DFT results

compound	space group	system	theory	calculated largest spacing between adjacent energy levels near the Fermi level [eV]	calculated HOMO-LUMO energy gap ΔEHL [eV]	total spin moment per cell [μ_B]	highest spin magnetic moment among all atomic sites [μ_B]
La₄Y₂O₉	P1, triclinic	substitutional fluorine impurity at the oxygen site (site 8 of 9), 1 out of 18	HISS	4.283	1.343	1	0.064